First-principles data

HSE06 + SOC gives the In0.375Al0.4375Ga0.1875As/In0.625Al0.375P0.5Sb0.5 heterojunction on InP(110) a conduction-band offset (In0.625Al0.375P0.5Sb0.5 minus In0.375Al0.4375Ga0.1875As) of 0.369 eV, a valence-band offset (In0.375Al0.4375Ga0.1875As minus In0.625Al0.375P0.5Sb0.5) of -0.442 eV, a calculated bandgap of In0.375Al0.4375Ga0.1875As of 1.24 eV and a calculated bandgap of In0.625Al0.375P0.5Sb0.5 of 1.17 eV.

HSE06 + SOC predicts that the Ga0.125In0.875As/In0.5Al0.3125Ga0.1875As0.6875Sb0.3125 heterojunction on InP(001) has a conduction-band offset (In0.5Al0.3125Ga0.1875As0.6875Sb0.3125 minus Ga0.125In0.875As) of 0.601 eV, a valence-band offset (Ga0.125In0.875As minus In0.5Al0.3125Ga0.1875As0.6875Sb0.3125) of -0.178 eV, a calculated bandgap of Ga0.125In0.875As of 0.369 eV and a calculated bandgap of In0.5Al0.3125Ga0.1875As0.6875Sb0.3125 of 0.793 eV.